Calculated properties

Task: estimate the vdW-DF-cx result for LaYAl2O6 [P4/mmm, #123] (applied [110]–[001] shear of +1.5%).
Answer: effective mass of electrons 0.50 mₑ

Task: estimate the rev-vdW-DF2 result for Li2As3 [C2/m, #12] (remark: doubtful).
Answer: effective mass of electrons 0.25 mₑ

Task: estimate the DFT-PBE result for Cd4Be3SeTe6 [R3m, #160].
Answer: effective mass of electrons 0.13 mₑ

Task: estimate the DFT-PBEsol result for defect chalcopyrite HgGa2S4 (+2% strain along [001], no Poisson relaxation).
Answer: effective mass of electrons 0.18 mₑ

Task: estimate the DFT-PBEsol result for Mg3SiGe2N6 [P31c, #159].
Answer: effective mass of electrons 0.19 mₑ

Q: What does GFN1-xTB (tight binding) give for GeSi5N8 [Pm, #6] (+2% uniaxial strain parallel to [010])?
A: The effective mass of electrons is 0.87 mₑ.

Task: estimate the rSCAN result for rock-salt LiCl [Fm-3m].
Answer: effective mass of electrons 0.47 mₑ

Task: estimate the DFT (LDA) result for GeSi3O8 [Cmmm, #65] (+1.6% equibiaxial strain in (001), other strain components zero).
Answer: effective mass of electrons 0.45 mₑ